Computed values

According to DFT-PBEsol, F6KMn2Rb in I-42m, no. 121 (remark: not the ground state) has a volume of 14.8 Å³ per atom. At the PET-OMat-S (machine-learned potential) level, SbTeY2 in R-3m, no. 166 shows a C44 of 46.48 GPa, a polycrystalline Poisson's ratio ν (Hill average) of 0.293, a longitudinal acoustic velocity (polycrystalline average) of 4.092 km/s, a vt (polycrystal) of 2.213 km/s and a θD from elastic constants of 237.3 K. At the DFT-r2SCAN level, a Pd-for-Au substitution (PdAu) in AuSr4Zn3 in Pmm2, no. 25 (1 in 4) shows a cell length a of 4.556 Å, a lattice parameter b of 4.591 Å, a lattice constant c of 11.75 Å, an average nearest-neighbor distance at the 2-coordinate dopant site of 2.581 Å and a volume change per atom of -0.436 %. According to DFT-r2SCAN, the (001) Br4Cl2ReTl2 surface in C2/m, no. 12 (5.9 Å film) (remark: not the ground state) has a surface formation energy of 0.07 J m⁻². According to DFT-r2SCAN, the (010) surface of Ti6TaIn5 in Cmmm (6.6 Å film) has a surface formation energy of 1.36 J m⁻². According to DFT-r2SCAN, a neutral Y vacancy (6-fold site) in Y3Zr2N4 in P-3m1 (36-atom cell) has an average displacement of first-nearest-neighbor atoms away from the defect site of 0.139 Å and a largest atomic shift in the host crystal of 0.142 Å. According to DFT-r2SCAN, Ge4IrRh3Y2 in P-4m2, no. 115 has a cell length a of 4.115 Å and a lattice constant c of 10.30 Å. At the DFT-HSE06 level, the (110) surface of MgSnSb2 in I-42d (6.9 Å film) shows a surface formation energy of 0.51 J m⁻².